First-principles data

Si<sub>2</sub>CGe [P3m1] / PET-MAD-S 1.6 (machine-learned potential) / cell volume per atom 15.2 Å³ per atom
Ce<sub>3</sub>ZrO<sub>8</sub> [Pm-3m] / DFT (PBE) / cell volume per atom 13.0 Å³ per atom
Al3Ga5Te2Se3S3 [P3m1] / PET-OMat-S+D3(BJ) (machine-learned potential) / cell volume per atom 24.5 Å³ per atom
TiMoSi<sub>4</sub> [F222] / DFT (PBE) / cell volume per atom 13.9 Å³ per atom
ordered Ga<sub>0.25</sub>Al<sub>0.75</sub>Sb [R3m] / DFT (PBE) / cell volume per atom 30.2 Å³ per atom
W<sub>4</sub>Co<sub>4</sub>B<sub>2</sub>AsP [Pm] / DFT (PBEsol) / cell volume per atom 11.3 Å³ per atom
AlIn [P4/mmm] / DFT (PBE) / cell volume per atom 22.2 Å³ per atom
ordered Al<sub>0.25</sub>In<sub>0.25</sub>Ga<sub>0.5</sub>Sb<sub>0.5</sub>As<sub>0.5</sub> [Pm] / DFT (PBEsol) / cell volume per atom 27.0 Å³ per atom
InGaNAs [P3m1] / PET-OMAD-S (machine-learned potential) / cell volume per atom 18.9 Å³ per atom
ordered Mg<sub>0.5</sub>Zn<sub>1.5</sub>Cd<sub>3</sub>In<sub>3</sub> [P1] / DFT (PBEsol) / cell volume per atom 21.6 Å³ per atom
ordered Hf<sub>0.5</sub>Ti<sub>0.5</sub>O<sub>2</sub> [P2<sub>1</sub>2<sub>1</sub>2] / PET-OMAD-S+D3(BJ) (machine-learned potential) / cell volume per atom 10.9 Å³ per atom
In<sub>4</sub>HfGeSi<sub>2</sub>O<sub>14</sub> [Cm] / DFT (r2SCAN) / cell volume per atom 13.0 Å³ per atom